Calculated properties

1. an O dangling bond (backed by one Si) near the interface of SiO2 on Si0.75Ge0.25(110) strained to Si, 5.7 Å into the amorphous SiO2 from interface 1, total charge 0, reaction: O-H + H′2 → O-H′ + HH′: r2SCAN+rVV10 (remark: one path at one site in one model; the same calculation in HSE06 missed its lab check) initial-state energy relative to the isolated neutral passivated site and gas-phase H2 -0.06 eV, transition state (TS) energy with the non-interacting neutral passivated defect and H2 gas molecule as the reference 2.66 eV, relative energy of the final state (zero = neutral passivated site alone + H2 gas) -0.06 eV
2. α-cristobalite SiO2 (101) with silanol number αOH = 4.9 nm⁻² (single silanols), O atom (in C4H12NO3Si; bonded to 2 O) of the adsorbed product of the step O-SiMe2(NMe2)* + O3 → O-SiMe(NMe2)(OOOMe)* (earlier: SiMe2(NMe2)2 binds at O-H and loses NMe2 as HNMe2), at a coverage of 0.61/nm²: r2SCAN ΔSCF on r2SCAN+rVV10 geometries (remark: not checked against measurements; the product may have lower forms; less sure, as electrons probably drifted into a level that the hole pulls down) oxygen 1s core-level binding-energy shift relative to O bonded to 2 O in gaseous O3 -7.31 eV, final-state part of the O 1s core-level shift relative to O bonded to 2 O in gas-phase O3 -2.48 eV
3. BN (F-43m), Zn on B's site, net spin 2 μB at charge +1 and 1 μB at charge 0: HSE06 (remark: such values missed their lab check) E_rel (q = +1, from the q = 0 geometry) 0.30 eV, SHR in charge state +1, from the geometry of charge state 0 3.1, effective phonon energy at charge +1, +1/0 configuration coordinate 72 meV, E_rel (q = 0, from the q = +1 geometry) 0.34 eV, SHR in charge state 0, from the geometry of charge state +1 3.3, effective phonon energy at charge 0, +1/0 configuration coordinate 82 meV
4. fluorinated m-HfO2(001) with 7.6 bridging F/nm², O atom (bonded to H and C; donating an H bond to O) of intact adsorbed hexafluoroacetylacetone (enol), at a coverage of 0.95/nm²: PBEsol ΔSCF on r2SCAN+rVV10 geometries (remark: not checked against measurements; one of several forms of this termination; the surface is metastable, as it has a lower form; at best metastable, as a reacted form is lower) O 1s core-level shift (CLS) vs. O bonded to H and C in gas-phase Hhfac -1.33 eV
5. θ-Al2O3 (C2/m), interstitial He, in the lowest form on its migration path: HSE06 (remark: not checked against measurements) V_rel (q = 0) 4.5 Å^3
6. W (Im-3m), ordered alloy with As on 1 of 16 W sites, uncharged W15As ordered cell, symmetry Pm-3m, pulled along [100] under uniaxial stress: r2SCAN (remark: not checked against measurements; earlier instabilities weren't tested) ideal tensile strength (ITS, first local maximum in true stress) 25.6 GPa, ε_eng at peak tensile stress 14.2 %, relative change in ideal tensile strength (ITS) compared with the undoped material -20.9 %
7. NO adsorbed on Ru(0001) with a precoverage of 2.9 PF3 nm⁻², supercell area of 1.02 nm²: rev-vdW-DF2 minimum adsorbate–surface N–Ru distance 2.03 Å, N–O bond distance in the adsorbate 1.22 Å
8. calcium- and zirconium-codoped wurtzite AlN, with 8.33% and 8.33% of cation sites occupied, respectively, (0001) thin film, in-plane biaxial strain -2%, one Al40Ca4Zr4N48 quasirandom supercell, homogeneous ferroelectric switching along the path through the planar h-BN-like configuration: r2SCAN+rVV10 (remark: not checked against measurements) ferroelectric switching barrier 507.7 meV per formula unit, ΔE between final and initial polarization states, E_final − E_initial, with dopants kept on their original sites 18.1 meV per formula unit, half of the polarisation reversal 2P_s along the c-axis 133.0 μC/cm2
9. product complex (PC) for Ni(CH2CHCH2)2 + CH3CH2OH → Ni(CH2CHCH2)(CH3CH2O) + CH3CHCH2 (protolysis, gas phase), singlet spin state: r2SCAN-D4//ωB97X-D3(BJ) (remark: not checked against measurements) H(298 K) − ΣH(free reactants, 298 K) -25.4 kJ mol⁻¹
10. amorphous phase of In-Ga-Zn-O with 1:3:6 cation stoichiometry, O atom (neighbours Ga at 1.88 Å (which has 4 O), Zn at 2.06 Å (4 O), Zn at 2.09 Å (4 O), In at 2.17 Å (5 O); 2.38 Å from the defect) at an O vacancy (charge +2; the missing O was bonded to 1 Ga and 3 Zn; nearest metals Zn at 2.2 Å, Ga at 2.3 Å, Zn at 2.5 Å, Zn at 2.6 Å and Ga at 3.1 Å): r2SCAN with half a core hole (remark: such values missed their lab check; a learned potential made the glass; includes a lasting rearrangement of the glass) O K-edge NEXAFS onset shift referenced to the same atom without the defect 0.18 eV, O K-edge NEXAFS centroid shift referenced to the same atom without the defect -0.33 eV
11. zinc-blende GaAs, substitutional Si impurity at the As site next to an As vacancy (Si_As–V_As), charge -1, spin 1/2, about C1 symmetry, nucleus: Ga with 4 As at 2.44 to 2.46 Å, 4.12 Å from the atom with the most spin: DD-PBE0 on HSE06 geometries (remark: this charge is never the stable one) spin density integrated over the atom's Voronoi cell 0.027 electrons
12. (0001) face of beta-Si3N4 bearing 6.0 fluorine atoms and 6.0 NH groups per square nanometer, etch step (*N)SiF3 + COF2(g) → *N(COF) + SiF4(g) (COF2 breaking the last Si-N back bond; once the site has reacted with 2 HF), cell area 1.50 nm²: r2SCAN+rVV10 (remark: this method missed its lab check on barriers) activation energy from the adsorbed state 2.54 eV, transition-state energy relative to the separated reactants 2.12 eV, reverse barrier height measured from the adsorbed product state 3.36 eV, overall Ea (max. rise from any state to a later one, incl. desorption) 2.54 eV
13. the reaction AlH2(EtCp)* → AlH2* + (EtCp)* on Al-terminated Ni2Al3(10-11): harmonic transition-state theory on rev-vdW-DF2 (remark: this method missed its lab check on barriers; an adsorbate's ring lies on the surface, and has nearly left its metal) log10(k1/s⁻¹), forward step, T = 200 °C 9.6, log10(k1/s⁻¹), forward step, T = 300 °C 10.7, log10(k1/s⁻¹), forward step, T = 400 °C 11.4
14. clean Pd(111), ordered monolayer of the carboxylic acid C5H10O2 (R-COOH → RCOO* + ½ H2, R = butyl), grafting density 5.09 molecules/nm², 1 per simulation cell: r2SCAN+rVV10 on rev-vdW-DF2 geometries (remark: not checked against measurements; r2SCAN+rVV10's magnetism here may be an artefact) ΔE_rxn per molecule (vs uncoated surface + gas, negative if favourable) -0.69 eV, work function of the bare surface 5.34 eV
15. 4H-SiC (P63mc), C on Si's site next to Si on C's site, 4H polytype, charge +1, Cs symmetry, local vibrational mode: the 2nd highest of 5, mostly of atoms other than the defect's C and Si, in a phonon gap: r2SCAN (remark: its lab check passed, but had no case like this; less sure, as it changed much in a smaller cell) ν_harm 717 cm^-1, harmonic frequency with ¹³C substituted for ¹²C at the defect C atom 716 cm^-1, harmonic LVM frequency ω with ¹³C instead of ¹²C at one neighbour 1.65 Å from the defect C atom 702 cm^-1
16. 4-layer GaS with AbbA CaaC AccA CaaC stacking, sites labeled bottom to top, uppercase for anions and lowercase for cations: r2SCAN+rVV10 (remark: not checked against measurements) areal binding energy per interlayer interface 15.60 meV Å⁻², dipole potential step (upper vacuum relative to lower vacuum) 9.8 mV, P_2D (out of plane, positive upward) 0.087 pC/m
17. the reaction AlCl3* → AlCl2* + Cl* on Al/Sc-terminated Al3Sc(111) precovered with 5.2 I per nm², 1.16 nm² cell: harmonic transition-state theory on optB88-vdW//rev-vdW-DF2 (remark: the same calculation in rev-vdW-DF2 missed its lab check on clean surfaces' barriers; the saddle has no imaginary mode on a rigid slab; the layer rearranges into a higher form than its reference, and a lower one may exist; any barrier to entering the layer is left out; may be too fast, as any rise to the separated fragments isn't counted) log10 γ (reaction probability per gas-phase collision with the surface, no blocking by the layer, 300 °C) 0.0
18. Si/Ti-terminated C54-TiSi2(131) with one Ti atom at 4.6 Å depth replaced by S, a < b < c setting, S relaxes off-site: r2SCAN+rVV10 on rescaled rev-vdW-DF2 geometries (remark: the same calculation in rev-vdW-DF2 missed its lab check on pure metals) formation energy of substitutional S on the Ti site relative to H2S(g) − H2(g) and Ti(s) 3.81 eV
19. Ti5Si3 (P6_3/mcm), Br trapped at a vacancy of Si: PBEsol on rescaled r2SCAN geometries (remark: not checked against measurements) log₁₀(N_vac/N_host) for a trapped Br fraction of 0.5 at T = 100 °C -27.4, log₁₀(N_vac/N_host) for a trapped Br fraction of 0.5 at T = 400 °C -15.8, log₁₀(N_vac/N_host) for a trapped Br fraction of 0.5 at T = 800 °C -10.4
20. amorphous phase of In-Ga-Zn-O with 1:2:1 cation stoichiometry, O atom (bonded to 2 In and 2 Zn at 1.95 to 2.37 Å), melt-quench model no. 8, without defects: r2SCAN (remark: such values missed their lab check; a learned potential made the glass) nuclear quadrupole coupling constant C_Q of ¹⁷O 4.11 MHz, electric field gradient asymmetry parameter 0.42
21. cubic In2O3, substitutional Mo impurity at the In site next to an In vacancy (Mo_In–V_In), charge +1, spin 1/2, on the In site with 6 O at a mean 2.18 Å and the In site with 6 O at a mean 2.19 Å, about C1 symmetry, nucleus: In with 6 O at 2.07 to 2.30 Å, 2.3 Å from the atom with the most spin: HSE06 (remark: this charge is never the stable one; the isotropic part lacks core polarization) Fermi contact hyperfine parameter a of ¹¹⁵In -147 MHz, axial hyperfine parameter b for indium-115 (with A∥ = a + 2b) -1.83 MHz
22. N diffusion along the Σ3 (110) twist grain boundary in bcc Mo: PBEsol (remark: the same calculation in r2SCAN missed its lab check) energy of the segregated solute minus that at its most stable site in bulk Mo -1.35 eV
23. atomic I adsorbed on Al-terminated θ-CuAl2(001) precovered with 3.4 CH3CH(CH2)CH3 per nm², 1.46 nm² cell: rev-vdW-DF2 (remark: the surface itself rearranges) minimum adsorbate–surface I–Al distance 2.67 Å
24. tetragonal (P42/nmc) HfO2 with Sr on 6.25% of the cation sites and Ta on 12.5% of the cation sites, stress-free, one quasi-random Hf26Ta4Sr2O64 cell: r2SCAN+rVV10 (remark: this method missed its lab check; the tetragonal cell is distorted, and is tetragonal only on average) energy above the polar orthorhombic phase (Pca2_1) 13.6 meV per formula unit